ωB97M-V//r²SCAN+rVV10 run on MgF₂(110) slab, ligand transfer F* + AlCl(CH3)2 → CH3* + AlFCl(CH3), which hands CH3 to a top Mg atom (originally bonded to 5 F), 1.58 nm² supercell (remark: r2SCAN+rVV10 missed its lab check on barriers; a higher saddle may lie on the way; a lower path may exist; the barrier may be largely the molecule's release from another site; the saddle may be that of another motion) finished: E_a from the adsorbed state = 1.56 eV, energy of the TS referenced to the separated reactants = -0.36 eV, energy barrier of the back reaction from the adsorbed products = 0.33 eV
HSE06-D3(BJ)//r²SCAN+rVV10 run on OH-terminated α-cristobalite SiO₂(101) with 4.9 OH nm⁻² as single silanols, reaction O-W(NtBu)2(NMe2)* + H2O + H2O → O-W(NtBu)2(OH)* + HNMe2 + H2O (co-reactant's ligand exchange; following O-H* + W(NtBu)2(NMe2)2 → O-W(NtBu)2(NMe2)* + HNMe2; the grafted W is bonded to one O of the surface), cell area 1.63 nm² (remark: r2SCAN+rVV10 missed its lab check on barriers) finished: activation energy E_a measured from the adsorbed state = 0.40 eV, E(TS) − E(separated reactants) = -0.13 eV, back-reaction barrier from the surface-bound products = 1.10 eV, overall activation energy (maximum energy increase from any state to any later state, including desorption) = 1.40 eV
r²SCAN+rVV10 run on otherwise adsorbate-free Ge(001)-(2×1), reaction SnH3* → SnH2* + H* (decomposition of an adsorbed fragment; the group's H moves to a surface Ge atom that is bonded to its site, and its Sn atom bonds to a surface Ge atom that is bonded to its site) at neighbouring atoms of two dimers in one row (Ge-SnH3 and Ge-H), 2.56 nm² supercell (remark: this method missed its lab check on barriers; a state with two lone dangling bonds may have a lower, spin-polarized form) finished: energy barrier = 0.26 eV, barrier for the reverse reaction = 0.47 eV
HSE06-D3(BJ)//r²SCAN+rVV10 with a ωB97M-V cluster correction run on β-Si3N4(0001) with 6.0 NH2 and 6.0 NH per nm², reaction N-SiH2(NEt2)* + NH2 → N-SiH2(NEtCHMe)* + NH3 (hydrogen abstraction by a radical; following N-H* + SiH2(NEt2)2 → N-SiH2(NEt2)* + HNEt2; the grafted Si is bonded to one NH of the surface), 1.50 nm² cell (remark: not checked against measurements) finished: activation energy E_a measured from the adsorbed state = 0.17 eV, E(TS) − E(separated reactants) = 0.17 eV, back-reaction barrier from the surface-bound products = 1.08 eV, overall activation energy (maximum energy increase from any state to any later state, including desorption) = 0.17 eV
HSE06-D3(BJ)//r²SCAN+rVV10 run on hydroxylated monoclinic HfO₂(1̄11) surface with terminal and bridging OH densities of 2.3 and 2.3 nm⁻², respectively, reaction O-Si(OEt)3* + H2O → O-Si(OH)(OEt)2* + EtOH (co-reactant's ligand exchange; following O-H* + Si(OEt)4 → O-Si(OEt)3* + EtOH; the grafted Si is bonded to two O of the surface), 1.31 nm² supercell (remark: r2SCAN+rVV10 missed its lab check on barriers; a higher saddle may lie on the way; the barrier may be largely the molecule's release from another site) finished: E_a from the adsorbed state = 1.81 eV, apparent barrier referenced to separated reactants = 0.52 eV
r²SCAN+rVV10 run on amorphous Al₂O₃ with 7.2 F/nm², ligand transfer F* + Zn(C2H5)2 → C2H5* + ZnF(C2H5), which hands C2H5 to a top Al atom (originally bonded to 2 O and 2 F), 1.11 nm² supercell (remark: this method missed its lab check on barriers; one patch of a glass that a learned potential made; the surface is metastable, as it has a lower form) finished: E_a from the adsorbed state = 0.49 eV, energy of the TS referenced to the separated reactants = -0.34 eV, energy barrier of the back reaction from the adsorbed products = 0.21 eV
rev-vdW-DF2//r²SCAN+rVV10 run on clean InN(0001̄)-(2×2) surface with In adatoms, reaction SiH4(g) → SiH3* + H* (dissociative adsorption; SiH3 goes to the N rest atom and H to the In adatom) at an adatom and the nearest rest atom (bare In and bare N), 1.30 nm² supercell (remark: r2SCAN+rVV10 missed its lab check on barriers) finished: E_a from the adsorbed state = 0.00 eV, apparent barrier referenced to separated reactants = -0.55 eV, barrier for the reverse reaction = 2.31 eV, overall reaction barrier, maximum energy rise from any state to a subsequent state = 0.00 eV
RPBE//r²SCAN+rVV10 run on ZrF₄(100) in the β phase, ligand transfer F* + Zn(CH3)2 → CH3* + ZnF(CH3), which hands CH3 to a top Zr atom (originally bonded to 6 F), 1.54 nm² supercell (remark: r2SCAN+rVV10 missed its lab check on barriers; the saddle covers only part of the step; the saddle may be that of another motion) finished: E_a from the adsorbed state = 0.04 eV, energy of the TS referenced to the separated reactants = 0.60 eV, energy barrier of the back reaction from the adsorbed products = -0.03 eV, overall energy barrier, desorption included (largest energy rise from any state to any later state) = 1.38 eV
rev-vdW-DF2//r²SCAN+rVV10 run on clean InAs(111)B-(2×2) surface, reaction PH3(g) → PH2* + H* (dissociative adsorption) at two atoms of one trimer (bare As and bare As), 1.92 nm² supercell (remark: r2SCAN+rVV10 missed its lab check on barriers) finished: E_a from the adsorbed state = 2.07 eV, apparent barrier referenced to separated reactants = 1.78 eV, overall reaction barrier, maximum energy rise from any state to a subsequent state = 2.07 eV
HSE06-D3(BJ)//r²SCAN+rVV10 run on MgO(111) hydroxylated with 13.1 bridging OH nm⁻², etch step *Mg + *OH + HCl(g) + H2O(g) → *Mg-Cl + H2O(g) + H2O(g) (HCl turning OH into H2O, with H2O as the proton's relay), cell area 0.91 nm² (remark: not checked against measurements; a higher saddle may lie on the way; a lower path may exist; the saddle covers only a later part of the step; the saddle may be that of another motion) finished: kinetic barrier relative to an intermediate state = 0.87 eV, ΔE‡ measured from the separated reactants = -1.02 eV, overall activation energy (maximum energy rise from any state to any later state, desorption included) = 1.34 eV
HSE06-D3(BJ)//r²SCAN+rVV10 run on LaF₃(0001) slab, ligand transfer F* + SiF2Cl2 → Cl* + SiF3Cl, which hands Cl to a top La atom (originally bonded to 9 F), 1.33 nm² supercell (remark: r2SCAN+rVV10 missed its lab check on barriers; a higher saddle may lie on the way; other bonds change too) finished: E_a from the adsorbed state = 0.40 eV
HSE06-D3(BJ)//r²SCAN+rVV10 with a ωB97M-V cluster correction run on Si(110) surface with each topmost Si atom bonded to one H atom, etch step (*Si)(*SiH)2Si• + BCl3(g) → (*Si)(*SiH)2SiCl + BCl2(g) (the dangling bond taking Cl from BCl3), cell area 1.25 nm² (remark: r2SCAN+rVV10 missed its lab check on barriers; semilocal DFT tends to lower or remove radicals' barriers) finished: E_a (from the adsorbed state) = 1.17 eV, ΔE‡ measured from the separated reactants = 0.83 eV, energy barrier for the back reaction from the adsorbed product complex = 0.22 eV, overall activation energy (maximum energy rise from any state to any later state, desorption included) = 1.23 eV
r²SCAN+rVV10 run on clean GaAs(001)(2×4)-β2, reaction AsH2C(CH3)3(g) → AsHC(CH3)3* + H* (dissociative adsorption) at the two atoms of one dimer (bare As and bare As), upper dimer, 2.55 nm² supercell (remark: this method missed its lab check on barriers; a higher saddle may lie on the way; the adsorbed state is at another site) finished: E_a from the adsorbed state = 2.79 eV
rev-vdW-DF2 on r²SCAN+rVV10 geometries run on hydrogenated amorphous silicon carbide (SiC:H) with 42% H (modelled as Si40C44H60), reaction Si-C + HBr → Si-Br + H-C of one molecule with one Si-C bond, at one 1.9 Å bond picked for a low transition state, with the attacked Si bonded to 4 C, and the leaving C to 4 Si at angles of 84°, 104° and 136° to the bond (remark: barely checked against measurements; the glass is a bond-switching model; probably about 0.2 eV too low, to judge by coupled cluster on molecules; the highest of 2 saddles; the molecule is no longer intact at the start) finished: barrier height from the molecule's lowest-energy configuration adjacent to the bond = 0.49 eV
rev-vdW-DF2//r²SCAN+rVV10 run on otherwise clean GaN(10-10), strained by −1.5% in its plane, reaction NH3(g) + CH3* → NH2* + CH4(g) (exchange with a surface group; the molecule's H atom bonds to the surface group's C atom, and the rest of the molecule stays on the surface) at a surface Ga atom, a neighbouring N bears H, 1.28 nm² cell (remark: not checked against measurements; a higher saddle may lie on the way; the barrier may be largely the molecule's release from another site; the saddle covers only a later part of the step) finished: E_a from the adsorbed state = 1.46 eV, apparent barrier referenced to separated reactants = -0.10 eV
r²SCAN+rVV10 run on clean c(4×4)β-reconstructed AlAs(001) surface, reaction Si2H6(g) → SiH3* + SiH3* (dissociative adsorption) at the two atoms of one dimer (bare As and bare As), site on the central dimer of its block, 1.28 nm² cell (remark: this method missed its lab check on barriers) finished: activation energy E_a measured from the adsorbed state = 1.78 eV, E(TS) − E(separated reactants) = 1.43 eV, effective barrier (largest climb from any state to a later one along the reaction path) = 1.78 eV
r²SCAN+rVV10 run on sixfold-coordinated site on the α-AlF₃ (011̄2) surface, ligand transfer F* + Sn(acac)2 → acac* + SnF(acac), which hands acac to a top Al atom (originally bonded to 6 F), 1.92 nm² supercell (remark: this method missed its lab check on barriers; a lower path may exist; the saddle may be that of another motion) finished: ΔE‡ from an intermediate = 1.37 eV, energy of the TS referenced to the separated reactants = -1.36 eV, energy barrier of the back reaction from the adsorbed products = 2.44 eV
rev-vdW-DF2//r²SCAN+rVV10 run on clean InP(001)-2×4 with mixed dimers, reaction CCl4(g) → CCl3* + Cl* (dissociative adsorption; CCl3 goes to the P atom and Cl to the In atom) at the two atoms of one dimer (bare In and bare P), 2.77 nm² cell (remark: r2SCAN+rVV10 missed its lab check on barriers) finished: E_a from the adsorbed state = 0.32 eV, apparent barrier referenced to separated reactants = -0.06 eV, barrier for the reverse reaction = 2.11 eV, overall reaction barrier, maximum energy rise from any state to a subsequent state = 0.32 eV
rev-vdW-DF2//r²SCAN+rVV10 run on hydroxylated bixbyite In2O3(111), with 3.4 bridging OH per nm², reaction OH* + H2S → SH* + H2O (surface group's replacement), 1.78 nm² cell (remark: not checked against measurements; a barrierless path may exist; the product isn't quite the equation's; the saddle may be that of another motion) finished: ΔE‡ (from an intermediate) = 0.14 eV, apparent barrier referenced to separated reactants = -0.47 eV, barrier for the back reaction out of an intermediate = 0.51 eV, overall activation energy, largest rise from any state to a later one, with desorption included = 0.41 eV
ωB97M-V//r²SCAN+rVV10 run on amorphous GaF3, ligand transfer F* + Hacac → acac* + HF, which hands acac to a top Ga atom (originally bonded to 5 F), 1.39 nm² cell (remark: r2SCAN+rVV10 missed its lab check on barriers; a lower path may exist; one site of one small amorphous model) finished: E_a from the adsorbed state = 0.89 eV, energy of the TS referenced to the separated reactants = -0.68 eV, E_a,reverse relative to an intermediate = 0.50 eV
RPBE//r²SCAN+rVV10 run on clean AlN(0001̄)-(2×2) surface with Al adatoms, reaction NH2N(CH3)2(g) → NH2* + N(CH3)2* (dissociative adsorption; NH2 goes to the N rest atom and N(CH3)2 to the Al adatom) at an adatom and the nearest rest atom (bare Al and bare N), 1.00 nm² supercell (remark: r2SCAN+rVV10 missed its lab check on barriers) finished: E_a from the adsorbed state = 1.34 eV, apparent barrier referenced to separated reactants = -0.22 eV
PBE0-D3(BJ) on r²SCAN+rVV10 geometries run on non-crystalline Ta₂O₅, reaction Ta-O + CH3OH → Ta-OCH3 + H-O of one molecule with one Ta-O bond, one typical bond, r = 2.03 Å, θ(Ta–O–Ta) = 130°/135° to it, nearest neighbors of attacked Ta: 6 O, of leaving O: 3 Ta (remark: barely checked against measurements; a learned potential made the glass; other bonds change too; probably about 0.2 eV too low, to judge by coupled cluster on molecules; the search is unsure in glasses with a metal; includes the molecule's move from another atom, where it may react more easily; the attacked bond doesn't fully break) finished: barrier height from the molecule's lowest-energy configuration adjacent to the bond = 1.89 eV
RPBE//r²SCAN+rVV10 run on otherwise clean GaSb(110) surface, reaction PHC(CH3)3* → PH* + H* + CH2C(CH3)2(g) (β-hydride elimination; the group's β H atom goes to a surface Sb atom that is three or more bonds from its site) at two bonded surface atoms (Ga-PHC(CH3)3 and Sb-H), 1.58 nm² supercell (remark: not checked against measurements; a lower path may exist) finished: E_a,fwd, largest local-minimum-to-saddle rise = 2.68 eV, reverse barrier height with respect to the products in their adsorbed state = 0.24 eV, overall activation energy, largest rise from any state to a later one, with desorption included = 2.68 eV
rev-vdW-DF2 on r²SCAN+rVV10 geometries run on non-crystalline Al₂SiO₅, reaction Si-O + HCl → Si-Cl + H-O of one molecule with one Si-O bond, for one representative 1.61 Å Si–O bond, attacked Si coordinated by 4 O, leaving O by 2 Si, Si–O–Si angle 144° (remark: barely checked against measurements; a learned potential made the glass; other bonds change too; probably about 0.2 eV too low, to judge by coupled cluster on molecules; the search is unsure in glasses with a metal; includes the molecule's move from another atom, where it may react more easily) finished: barrier height from the molecule's lowest-energy configuration adjacent to the bond = 2.48 eV